DFT results

According to PBEsol, Cu substituting for W at the coincidence interface of tetragonal WSi2(110) with N-terminated TiN(111) (areal solute density 1/0.71 nm⁻², commensurate 4:9 surface cells, θ = 0.2°, ε(TiN) = 1.2%, 0.4%) (remark: not checked against measurements; an idealized interface, with no sites tried inside the TiN; the solute relaxes over 1 Å off that site) has a segregation energy at the most stable site, relative to a substitutional site in bulk WSi2 (negative = favorable segregation) of -2.10 eV.

According to PBEsol on HSE06 geometries, substitutional Bi on the Ga site in monoclinic Ga2O3 (charge +1, spin 1/2, on the Ga site with 6 O at a mean 2.00 Å, about Cs symmetry, nucleus: O with 2 Ga at 1.84 Å and 1 Bi at 2.14 Å, 2.14 Å from the atom with the most spin) has an isotropic hyperfine interaction with the oxygen-17 nucleus of -79.8 MHz, an axial component of the ¹⁷O hyperfine tensor, (A∥ − A_iso)/2 of -16.0 MHz, a ¹⁷O quadrupolar coupling constant CQ of 6.77 MHz and a net spin within the atom's Voronoi cell of 0.104 electrons.

At the rev-vdW-DF2 level, the dissociation of adsorbed Ir(CH2CHCH2)(CO)3 into adsorbed Ir(CH2CHCH)(CO)3 and H on CO-precovered Ir(111) (5.6 CO per nm²) (surface cell area 1.61 nm²) (remark: this method missed its lab check on clean surfaces' barriers; the barrier may be far too high, as the path may not begin at the reactant's lowest pose) shows an ETS − E(gas-phase reactant) of -2.38 eV and a change in transition-state energy from the clean surface, with both energies relative to the gas of 0.87 eV.

At the LAK on r²SCAN geometries level, a Zn atom (bonded to 4 O; 3.83 Å from the defect) at an O vacancy (charge +2; the missing O was bonded to 2 In and 1 Zn; nearest metals In at 2.4 Å, In at 2.4 Å, Zn at 2.7 Å, Zn at 3.0 Å and Zn at 3.4 Å) in a-InZnO (In:Zn = 1:3) (remark: such values missed their lab check; a learned potential made the glass) shows a ⁶⁷Zn quadrupolar coupling constant C_Q of -32.3 MHz.

According to r²SCAN with HSE06 band edges, substitutional As on the Zn site in MgZn7Se8 (space group F-43m) (at the 4b lattice site of an ordered alloy, with 4 selenium neighbours averaging 2.47 Å from the site, atoms exchanged with the pure elemental phases) (remark: not checked against measurements) has a formation energy with the Fermi level at midgap of 2.90 eV and a favoured charge state with the Fermi energy at the middle of the band gap of 1 e.

At the r2SCAN level, an O vacancy with added N near the interface of SiO2 on the polar faces of 4H-SiC (0.9 Å into the amorphous SiO2 from interface 1, the Si face, (0001), of 4H-SiC against SiO2) (remark: one site in one model; not checked against measurements) shows a reaction energy ΔE for passivation with N2 molecules as the atom reservoir (ΔE < 0 if exothermic, EF at midgap in 4H-SiC) of -1.01 eV and a passivation energy E_pass (NH3 in, 3/2 H2 out, negative = exothermic) at midgap Fermi level of 4H-SiC of -0.02 eV.

According to ωB97X-D3(BJ), the reactant complex of the gas-phase oxidative addition NbHCp2 + HCl → NbH2Cp2Cl (triplet spin state) has a S_rel (298 K, 1 bar, separated reactants as zero) of -119.2 J/(mol K), a Hirshfeld partial charge summed over the first reactant's atoms of 0.12 e and a net spin population on the first reactant fragment of 1.96.

At the optB86b-vdW level, AbA-BcB-CbC-BcB-stacked 4-layer WS2 (site letters run upward through the stack, cations lowercase and anions uppercase) (remark: not checked against measurements; this method probably binds layers somewhat too strongly) shows an Eb per interface of 25.26 meV/Å^2.

According to DD-PBE0 on HSE06 geometries, Zr on Al's site next to interstitial H in wurtzite AlN (space group P63mc) (charge +1, spin 1/2, about Cs symmetry, nucleus: N with 4 Al at 1.89 to 1.90 Å, 2.29 Å from the atom with the most spin) (remark: this charge is never the stable one) has an a_iso(¹⁴N) of 8.49 MHz, a dipolar hyperfine coupling T of ¹⁴N (A∥ = A_iso + 2T) of 3.67 MHz, a ¹⁴N nuclear quadrupole coupling constant of -0.10 MHz and a net spin within the atom's Voronoi cell of 0.066 electrons.

According to r²SCAN on r²SCAN+rVV10 geometries, a C atom (in C2H5; bonded to 3 H and C) of reacted AlEt3 (split into C4H10Al (on Cu and O) and C2H5O (with O from the slab, with no bond to the surface)) on clean (111)-oriented Cu2O surface (adsorption density 0.81 nm⁻²) (remark: another termination may be more stable; the surface is metastable, as it has a lower form; other products may be lower) has a ground-state Bader charge of C of 0.00 e, a C Bader charge (core-hole state, incl. hole charge) of -1.12 e and a ΔN_Bader of the adsorbate (core-hole state minus ground state, overestimates charge transfer) of 0.18.

At the r²SCAN+rVV10 level, Sn on Sb's site in Al2SbAs (space group P-4m2) (an ordered alloy) (remark: this charge state isn't settled) shows a Bader charge of the Sn atom in charge state +1 of -1.32 e.

At the HSE06-D3(BJ)//r²SCAN+rVV10 level, the etch step (*O)SiF2(CH3) + HCl(g) → *OH + SiClF2(CH3)(g) (HCl breaking the last Si-O back bond) on α-cristobalite SiO2 cut along the (101) plane and hydroxylated to 4.9 Q³ Si–OH groups per nm² (1.63 nm² surface cell) (remark: not checked against measurements) shows an adsorption energy E_ads before reaction (negative = exothermic) of -0.38 eV, a net energy change from isolated reactants to isolated products of 0.52 eV, a reaction energy before product desorption (relative to isolated reactants) of 0.14 eV and a desorption energy E_des of the volatile product of 0.38 eV.

According to RPBE ΔSCF on r²SCAN+rVV10 geometries, a Si atom (in C4H10NSi; bonded to N and 2 C, and to 2 Ti of the surface) of reacted SiMe2(NMe2)2 (split into C4H10NSi (on Ti), 2 × H (on Ti) and C2H6N (on Ti)) on bare Ti(0001) (coverage 0.84 per nm²) (remark: its lab check passed, but had no case like this; other products may be lower) has a Si 2p3/2 binding energy (referenced to the Fermi level, calibrated to one measured line) of 100.16 eV.

According to HSE06 on r²SCAN geometries, an In atom (bonded to 5 O; to 6 O without the defect; 2.48 Å from the defect) at an O vacancy (charge +2; the missing O was bonded to 3 In; nearest metals In at 2.4 Å, In at 2.5 Å, Zn at 2.8 Å, In at 3.2 Å and In at 3.4 Å) in a-InZnO (In:Zn = 2:1) (remark: such values missed their lab check, which had only other elements; a learned potential made the glass) has a C_Q (e²qQ/h) of ¹¹⁵In of -190 MHz.

At the rev-vdW-DF2 level, one W adatom on a θ-TaN(0001) slab whose next N layer is wholly NH (remark: an idealized termination) shows a nearest-neighbour distance to H at the saddle point for the most facile hop of 1.77 Å, a height above the topmost atom of the clean surface at the saddle point of the lowest-barrier hop of 0.31 Å, a Bader charge at the saddle point for the most favorable hop of 1.50 e and an abs(μ_spin) on the adatom (Hirshfeld, easiest-hop saddle) of 1.17 μB.

At the RPBE//rev-vdW-DF2 level, the reaction Hf(cyclo[C(CH2)CHCHCHCH])(CH3O)(MeCp)(CH3)* → Hf(CH3O)(MeCp)(CH3)* + cyclo[C(CH2)CHCHCHCH]* on Hf/N-terminated HfN(100) (remark: this method puts whole depositions too far uphill; an adsorbate's ring lies on the surface, and has nearly left its metal) shows a ΔE of reaction with adsorbates at infinite separation of -0.58 eV.